Simulation summary

With r2SCAN ΔSCF on r2SCAN+rVV10 geometries, we obtain for a C atom (in C3H9HfNO; bonded to 3 H and N) of the adsorbed product of the step (O)2Hf(NEtMe)2* + H2O → (O)2Hf(NEtMe)(OH)* + HNEtMe (earlier: Hf(NEtMe)4 binds at O-H and loses NEtMe as HNEtMe, then the grafted group loses NEtMe as HNEtMe to another O-H) on SiO$_{2}$ (amorphous, 4.1 surface OH per nm²) (coverage = 0.69/nm2) (remark: not checked against measurements; one small patch, and a learned potential made the glass; the surface is metastable, as it has a lower form; the product may have lower forms) a C 1s core-level shift relative to C bonded to 3 H and one N in gas-phase Hf(NEtMe)4 of 0.21 eV, a C 1s BE shift due to initial-state effects, relative to C coordinated by 3 H and N in gas-phase TEMAH of 0.64 eV and a relaxation contribution to the C 1s chemical shift, referenced to C bonded to 3 H and one N in the free Hf(NEtMe)4 molecule of -0.43 eV.
With RPBE at r2SCAN's lattice, we obtain for a F$_{\mathrm{i}}$-In$_{\mathrm{Si}}$ pair in Si (charge 0, C1 but nearly Cs symmetry, local vibrational mode: the only one, mainly a stretch of Si-F) a harmonic vibrational frequency (64-site supercell, single k-point) of 696 cm⁻¹.
With DD-r2SCAN, we obtain for V$_{\mathrm{O}}$ in cubic Y$_{2}$O$_{3}$ (Ia$\bar{3}$, cubic) (global-minimum configuration found for each charge state) (remark: not checked against measurements) a lowest eigenvalue of the elastic dipole tensor in charge state +2, with the Fermi level at the VBM (positive for lattice expansion) of 0.9 eV, an intermediate principal value of the elastic dipole tensor (positive = expansive) for charge state +2, Fermi level at the VBM of 3.2 eV and a largest eigenvalue of the defect force-dipole tensor at charge +2, with the Fermi level at the valence band edge (positive when the defect expands the lattice) of 5.1 eV.
With LAK on r2SCAN geometries, we obtain for an O atom (bonded to 2 Ga and 1 Zn; 3.94 Å from the defect) at interstitial H (charge +1; as a hydroxyl; nearest metals Ga at 2.3 Å, Ga at 2.6 Å, In at 2.7 Å, Ga at 2.9 Å and Ga at 3.1 Å) in low-density a-InGaZnO$_{4}$ (ρ = 4.75 g/cm³) (remark: such values missed their lab check; a learned potential made the glass; includes a lasting rearrangement of the glass) a ¹⁷O NMR quadrupolar coupling parameter C_Q of 4.58 MHz.
With HSE06 band edges on the r2SCAN+rVV10 line-up, we obtain for a shorted MIM capacitor with a wurtzite Ga$_{0.67}$Sc$_{0.33}$N(0001) dielectric and Al(111) electrodes (8 cation planes thick, ordered alloy with zigzag chains of the rarer cation, fcc Al strained to fit the film, single domain) (remark: this method missed its lab check; an electrode reconstructed; an interface reacted) an E$_{C}$ − E$_{F}$ at the interface that the polarisation points away from of 1.51 eV, a φ$_{Bn}$ at the interface where P points from the film into the electrode of 1.78 eV, a hole Schottky barrier height with polarization pointing away from the interface of 2.81 eV and a hole barrier height for polarization directed toward the interface of 2.53 eV.
With r2SCAN+rVV10, we obtain for the reaction Ru(cymene)(chd) → Ru(cymene)* + chd (Ru(cymene)(chd) = (1,3-cyclohexadiene)(p-cymene)ruthenium) on a-TiO$_{2}$ with an OH site density of 4.1 sites/nm² (1.46 nm² supercell) (remark: this method missed its lab check on barriers; a higher saddle may lie on the way; a lower path may exist; a spin crossing wasn't calculated; one patch of a glass that a learned potential made; the saddle covers only part of the step) an activation energy from the adsorbed state of 1.68 eV and an E$_{TS}$ − E(separated reactants) of 0.39 eV.
Calculations on the transformation of Sn(OH)$_{3}$(OSi(OH)$_{3}$) into Si(OH)$_{4}$ and SnCl(OH)$_{3}$ by reaction with HCl under aqueous conditions (non-ionized species at 1 mol·L⁻¹ in pure water, solvent not modeled explicitly) with LC-ωPBE-D3(BJ)/SMD//B3LYP-D4 (remark: checked against only a few measurements) yield a Δ$_{r}$G(25 °C) of -56.2 kJ mol⁻¹.
With HSE06 on r2SCAN geometries, we obtain for an O atom (bonded to 4 Zn; 3.93 Å from the defect) at an O vacancy holding two H (charge +2; as one H on metal and a hydroxyl; the missing O was bonded to 1 In and 3 Zn; nearest metals Zn at 1.9 Å, Zn at 2.0 Å, Zn at 2.4 Å, In at 2.6 Å and Ga at 3.1 Å) in amorphous In-Ga-Zn oxide (In:Ga:Zn = 1:1:4) (remark: such values missed their lab check; a learned potential made the glass) a ¹⁷O NMR quadrupolar coupling parameter C_Q of 2.86 MHz.
With binary-encounter-Bethe (BEB) theory on Hartree-Fock orbitals with an ωB97M-V threshold, we obtain for gaseous FNO (name: nitrosyl fluoride) (remark: not checked against measurements) a 15 eV total electron ionisation (EI) cross-section of 0.0782 Å², a 20 eV total electron ionisation (EI) cross-section of 0.391 Å², a 30 eV total electron ionisation (EI) cross-section of 1.43 Å², a 50 eV total electron ionisation (EI) cross-section of 2.73 Å², a 70 eV total electron ionisation (EI) cross-section of 3.31 Å² and a 100 eV total electron ionisation (EI) cross-section of 3.60 Å².
With DFT (r2SCAN), we obtain for an As DB (AsGaIn back-bonded) near Al$_{2}$O$_{3}$/In$_{0.5}$Ga$_{0.5}$As(001) with As termination (1.3 Å into the In0.5Ga0.5As from interface 1, the upper As-terminated (001) face of In0.5Ga0.5As against Al2O3, total charge 0, reaction: As-H → bare As + H in a nearby bond) (remark: one path at one site in one model; the bonds that change differ from those named; a higher saddle may be missing; only H's modes are counted, with one too many at the saddle; not checked against measurements) a ZPE(TS) − ZPE(initial state), H isotope of -0.032 eV, a ZPE(TS) − ZPE(initial state), D isotope of -0.023 eV, a change in reverse barrier height due to zero-point energy, H case of -0.034 eV, a change in reverse barrier height due to zero-point energy, D case of -0.024 eV, a zero-point energy of the products minus that of the reactants, with hydrogen of 0.001 eV and a ΔZPE of reaction for D of 0.001 eV.
Calculations on loss of the cyclo-CCHCHCHCHCH ligand from Mo(cyclo-CCHCHCHCHCH)(C$_{6}$H$_{6}$)* to the Mo(321) surface, leaving Mo(C$_{6}$H$_{6}$)* with RPBE//rev-vdW-DF2 (remark: the barrier may be too low, as DFT didn't follow the whole path; the barrier may be far too high, as the path may not begin at the reactant's lowest pose) yield an energy barrier for the surface reaction from the adsorbed initial state of 0.57 eV.
With DFT-PBEsol, we obtain for rhodium cluster (n = 3) on a bare monoclinic-phase HfO$_{2}$($\bar{1}$11) substrate (most stable structure located, not reacted with the substrate) (remark: the same calculation in r2SCAN+rVV10 missed its lab check; rests on an intact structure that is metastable against reacting with the surface) an energy gain per atom on clustering of isolated adatoms (positive if clustering is favourable) of 0.88 eV and a detachment energy of one atom to an isolated adatom of 0.99 eV.